First-principles data

A sheet of GaTe was studied in PBE+D3(BJ), where its electron affinity χ equals 3.89 eV.
NbO₈Ti₂V (space group Pmmm) was studied in HSE06, where its calculated band gap Eg equals 0.00 eV.
HfN₂W₂Zr (space group P4mm) was studied in SevenNet-0 (machine-learned potential) (remark: doubtful: it relaxed to a cell whose proportions differ from the given one's by over 8%), where its mean atomic volume equals 13.9 Å^3/atom.
InNaO (space group P4/mmm) was studied in MACE-MPA-0 (machine-learned potential), where its Voigt–Reuss–Hill shear modulus equals 37.90 GPa, its Hill Young's modulus EH equals 94.29 GPa, its highest phonon frequency at q = 0 for the cell used in the calculation equals 375.7 1/cm, its Voigt-Reuss-Hill Poisson ratio ν_VRH equals 0.244, its longitudinal sound speed in the polycrystalline material equals 4.691 km/s and its polycrystalline transverse sound velocity equals 2.730 km/s.
Within PBE, Mg17CoAl11 (space group Cm) is found to have a magnetic moment of 0.00 μB per atom.
CdI2-type hafnium(IV) telluride was studied in optB88-vdW, where its C13 equals 15.63 GPa, its C33 equals 40.07 GPa, its C44 equals 15.53 GPa and its Voigt-Reuss-Hill Poisson ratio ν_VRH equals 0.233.
La2CoSnO6 (space group Fm-3m) (at 10 GPa) was studied in PBEsol, where its magnetic moment equals 0.00 μB per atom.
Within PBE+SOC, WGe₂ (tungsten digermanide) (space group I4/mmm) (+0.5% (100) biaxial strain) is found to have a DOS near EF (about ±0.2 eV) of 0.285 states/eV per atom and a ⟨vF⟩ of 4.565 10⁵ m/s.
MgMnSSe (space group R3m) was studied in r²SCAN (remark: not the ground state), where its calculated band gap Eg equals 1.03 eV.
Al₂InN₃ (space group P6₃mc) was studied in HSE06, where its calculated band gap Eg equals 2.47 eV.
Within HSE03, FeOCl (iron(III) oxychloride) (space group P2/c) (-1% strain applied along the [100] axis) is found to have a calculated band gap Eg of 2.66 eV. As measured, unstrained FeOCl (Pmmn) has a band gap of 1.9 eV.
LaZn (space group Pm3̄m) was studied in revPBE, where its DOS near EF (about ±0.2 eV) equals 1.006 states/eV per atom and its ⟨vF⟩ equals 4.386 10⁵ m/s.
Cl₂CuF₂Sc (space group P4mm) was studied in PBE+D3(BJ), where its mean atomic volume equals 16.6 Å^3/atom.
Ga₃In₂PSb₄ (space group R3m) was studied in rSCAN, where its mean atomic volume equals 29.6 Å^3/atom.
B₂CoFe (space group I4̄m2) (-1.5% (001) biaxial strain) was studied in PBE, where its DOS near EF (about ±0.2 eV) equals 0.518 states/eV per atom, its spin polarization near the Fermi level equals -46.02 %, its maximum spin magnetic moment on a single atom equals 1.573 μ_B, its total energy per atom referenced to zero strain equals 5.943 meV per atom and its mean biaxial stress (tension positive) equals -7.792 GPa.
Within PBEsol, Na4BN2Cl (space group P4/mmm) is found to have a minimum optical phonon frequency ω_min at the Γ point (imaginary modes negative) of 91.00 1/cm.
Within LDA, a sheet of Pb2SeTe is found to have an effective mass of electrons of 0.15 m_e.
NiPtSi₂ (space group P4mm) (+3% strain applied along the [100] axis) was studied in LDA, where its DOS near EF (about ±0.2 eV) equals 0.274 states/eV per atom and its ⟨vF⟩ equals 5.454 10⁵ m/s.
Within SevenNet-l3i5 (machine-learned potential), AlAsBBi (space group P3m1) is found to have a mean atomic volume of 22.7 Å^3/atom.
Ba3CdF8 (space group Pm) (-1.2% uniaxial strain along [100]) was studied in PBEsol, where its calculated band gap Eg equals 4.68 eV.
AgBiS₂ (silver bismuth sulphide) (space group R3̄m) was studied in revPBE (remark: without LO-TO splitting), where its ω_max(Γ) equals 235 1/cm.
Within PBEsol, ordered Co₃As₀.₅P₀.₅ (space group C2) (-0.5% (010) biaxial strain) is found to have a DOS near EF (about ±0.4 eV) of 1.112 states/eV per atom, a spin polarization near the Fermi level of -49.26 %, a maximum spin magnetic moment on a single atom of 1.337 μ_B, a total energy per atom referenced to zero strain of 0.480 meV per atom and a mean biaxial stress (tension positive) of -1.521 GPa.
Within PBEsol, Ba₃P₄ (space group Fdd2) is found to have a heat of formation of -1.02 eV per atom.
IrRu₃ (space group Pmm2) was studied in r²SCAN, where its mean atomic volume equals 13.7 Å^3/atom.